CH₃CH(CH₃)O adlayer on Al-terminated Al₃Ti(110), A = 1.4 nm²
functional: r2SCAN+rVV10//rev-vdW-DF2
remark: not checked against measurements; the surface itself rearranges; may be far too high, as forms that rebuild the surface were set aside
mean formation energy per adsorbate (6.4 per nm², against CH4(g), H2O(g) and H2(g)): 1.57 eV

atomic F adsorbed on Ni-terminated δ-Ni₂Si(100) (axes b < a < c), A = 1.05 nm²
functional: RPBE//rev-vdW-DF2
remark: not checked against measurements
mean formation energy per adsorbate (1.0 per nm², against F2(g)): -3.28 eV
mean formation energy per adsorbate (3.8 per nm², against F2(g)): -3.24 eV

adsorbed SiCl on the (0001) surface of ruthenium, A = 1.02 nm²
functional: r2SCAN+rVV10//rev-vdW-DF2
mean formation energy per adsorbate (10.8 per nm², against SiH4(g), HCl(g) and H2(g)): -2.37 eV

an adlayer of Al(CH3) on Mo(110), 1.12 nm² cell
functional: optB88-vdW//rev-vdW-DF2
remark: not checked against measurements
mean formation energy per adsorbate (0.9 per nm², against Al(s), CH4(g) and H2(g)): -0.73 eV
mean formation energy per adsorbate (3.6 per nm², against Al(s), CH4(g) and H2(g)): -0.92 eV
mean formation energy per adsorbate (7.1 per nm², against Al(s), CH4(g) and H2(g)): -0.95 eV
mean formation energy per adsorbate (8.9 per nm², against Al(s), CH4(g) and H2(g)): -0.91 eV
mean formation energy per adsorbate (9.8 per nm², against Al(s), CH4(g) and H2(g)): -0.75 eV
mean formation energy per adsorbate (10.7 per nm², against Al(s), CH4(g) and H2(g)): -0.64 eV